Calculated properties

Task: estimate the the study of a defect (r2SCAN, against HSE06's band edges) result for a H interstitial defect in NaInSe2 [R-3m].
Answer: defect's formation energy in mid-gap, under the growth that favours it 1.29 eV and formation energy of interstitial H⁺ at the valence-band top 0.37 eV

Q: What does the study of a defect (r2SCAN, against HSE06's band edges) give for Y on Th's site in Th21As4O36 [P-6]?
A: The defect's formation energy in mid-gap, under the growth that favours it is 0.38 eV, the peak energy of the acceptor's emission is 0.30 eV and the defect's classical barrier to capture is 0.03 eV.

Q: What does the study of a defect (r2SCAN+rVV10, against HSE06's band edges) give for a H interstitial defect in BaLaYMgPo5 [Cmc21]?
A: The defect's formation energy in mid-gap, under the growth that favours it is 1.57 eV and the formation energy of interstitial H⁺ at the valence-band top is 1.05 eV.

Q: What does the study of a defect (r2SCAN+rVV10, against HSE06's band edges) give for a H interstitial defect in CsCu2NbTe4 [Ama2]?
A: The defect's formation energy in mid-gap, under the growth that favours it is 1.87 eV and the formation energy of interstitial H⁺ at the valence-band top is 1.16 eV.